Calculated properties

Q: What does r2SCAN give for the (100) surface of Y3Pd3Ga8 (Immm)?
A: The E_surf is 1.4 J/m2.

Task: estimate the r²SCAN+rVV10 result for a (010) slab of orthorhombic RbAgZrSeS2 (Cmcm, orthorhombic).
Answer: E_surf 0.4 J/m2

Task: estimate the r2SCAN result for the (20-21) surface of Hf2Ga2N (P63/mmc).
Answer: E_surf 1.4 J/m2

Q: What does r2SCAN give for a (001) slab of orthorhombic SrHfO3 (Pnma, orthorhombic)?
A: The E_surf is 1.3 J/m2.

Task: estimate the r²SCAN+rVV10 result for a (11-21) slab of trigonal Sc-Ta-W-Re compound Sc2Ta2W3Re2 (P-3m1, trigonal).
Answer: E_surf 3.2 J/m2

Q: What does r²SCAN+rVV10 give for a (100) slab of cubic ordered Mg0.25Zn0.75Te (P-43m, cubic)?
A: The E_surf is 0.5 J/m2.

Q: What does r2SCAN give for the (113) surface of Mg2SeS (P-4m2)?
A: The E_surf is 0.8 J/m2.

Q: What does r2SCAN give for the (10-1) surface of La3SmNi4 (Pm) (no spin)?
A: The E_surf is 1.0 J/m2.

Task: estimate the r2SCAN result for the (20-3) surface of Mg5Zn2O7 (C2/m).
Answer: E_surf 1.0 J/m2

Q: What does r2SCAN give for the (012) surface of SrNdScGeO6 (Pc)?
A: The E_surf is 1.4 J/m2.

Q: What does r²SCAN+rVV10 give for a (001) slab of orthorhombic Hf3Ge2As4 (Pnma, orthorhombic)?
A: The E_surf is 1.3 J/m2.

Task: estimate the r2SCAN result for a (100) slab of orthorhombic Zr4O5N2 (Amm2, orthorhombic).
Answer: E_surf 1.2 J/m2

Q: What does r²SCAN+rVV10 give for the (100) surface of GeS2 (I-43m)?
A: The E_surf is 0.4 J/m2.

Q: What does r2SCAN give for the (10-17) surface of Gd4HfN5 (R-3m)?
A: The E_surf is 1.3 J/m2.

Q: What does r²SCAN+rVV10 give for a (110) slab of cubic scandium magnesium nitride Sc3MgN (Pm-3m, cubic)?
A: The E_surf is 2.0 J/m2.

Task: estimate the r²SCAN+U+rVV10 result for a (12-1) slab of triclinic titanium fluoride TiF4 (P1, triclinic).
Answer: E_surf 0.3 J/m2

Q: What does r2SCAN give for a (112) slab of α-ZnP2?
A: The E_surf is 0.9 J/m2.

Q: What does r2SCAN give for a (110) slab of tetragonal ordered Sn0.25Ge0.25Si0.5 (I-42d, tetragonal)?
A: The E_surf is 1.2 J/m2.

Q: What does r²SCAN+U give for a (001) slab of triclinic Ca7BeMn8Te8O48 (P1, triclinic) (remark: may be polar)?
A: The E_surf is 1.1 J/m2.

Q: What does r2SCAN give for a (100) slab of cubic Co-Al compound Co24Al5 (I-43m, cubic)?
A: The E_surf is 2.2 J/m2.

Q: What does r²SCAN+U give for a (310) slab of monoclinic copper magnesium oxide CuMg4O5 (C2/m, monoclinic) (remark: perhaps lowered by a distortion)?
A: The E_surf is 1.6 J/m2.

Q: What does r2SCAN give for the (10-10) surface of Ta4PtC3 (P63/mmc)?
A: The E_surf is 2.1 J/m2.

Task: estimate the r²SCAN+U result for the (120) surface of MnSiO3 (P21/c).
Answer: E_surf 1.0 J/m2

Task: estimate the r²SCAN+rVV10 result for the (0001) surface of Na2Ni3Ge4 (P-3m1) (no spin).
Answer: E_surf 0.2 J/m2

Q: What does r2SCAN give for a (001) slab of triclinic lead germanide PbGe51 (P1, triclinic) (remark: may be polar)?
A: The E_surf is 1.0 J/m2.

Q: What does r2SCAN give for the (01-12) surface of Ca3(BO3)2 (R-3c)?
A: The E_surf is 0.8 J/m2.

Q: What does r2SCAN give for a (111) slab of tetragonal Sc-Cu-Au compound Sc3Cu4Au (P4/mmm, tetragonal)?
A: The E_surf is 1.4 J/m2.

Q: What does r2SCAN give for the (0001) surface of BaCuH (P63/mmc)?
A: The E_surf is 0.3 J/m2.

Task: estimate the r2SCAN result for a (001) slab of tetragonal Nb-Pd-Au compound Nb5Pd4Au6 (P4_2/n, tetragonal).
Answer: E_surf 2.0 J/m2

Q: What does r2SCAN give for the (310) surface of spinel MgSc2Se4 (Fd-3m)?
A: The E_surf is 0.7 J/m2.

Task: estimate the r2SCAN result for the (110) surface of Gd8AuGa7O24 (P-1).
Answer: E_surf 1.1 J/m2

Q: What does r2SCAN give for a (20-25) slab of rhombohedral Li3Ti3Ta5Ir8Si8 (R3m, rhombohedral) (remark: may be polar)?
A: The E_surf is 2.4 J/m2.